formula	symmetry	system	theory	remark	ΔE_rxn per atom removed (overall reaction) [eV]
amorphous HfF4	-	reaction Hf* + 4 F* + 2 Al(CH3)3(g) → Hf vacancy + HfF2(CH3)2(g) + 2 AlF(CH3)2(g) at a top Hf atom (originally bonded to 6 F), in-plane supercell area: 1.39 nm2	r2SCAN+rVV10	this method missed its lab check on which materials etch; one site of one small amorphous model	3.36
(010) facet of YF3	-	reaction Y* + 3 F* + 2 H2(g) → Y vacancy + YH2F(g) + 2 HF(g) at a top Y atom (originally bonded to 8 F), in-plane supercell area: 1.66 nm2	rev-vdW-DF2//r2SCAN+rVV10	r2SCAN+rVV10 missed its lab check on which materials etch	10.43
bulk crystalline HfO2	P21/c	etch reaction HfO2(s) + 4 CF3COOH(g) → Hf(CF3COO)4(g) + 2 H2O(g)	HSE06-D3(BJ)//r2SCAN+rVV10	only r2SCAN+rVV10 has a lab check's verdict	1.01
fluorinated α-Al2O3(0001) with 15.3 F/nm²	-	reaction Al* + 3 F* + 3 HBr(g) → Al vacancy + AlBr3(g) + 3 HF(g) at a top Al atom (originally bonded to 3 O and 3 F), in-plane supercell area: 1.37 nm2	RPBE//r2SCAN+rVV10	r2SCAN+rVV10 missed its lab check on which materials etch	3.04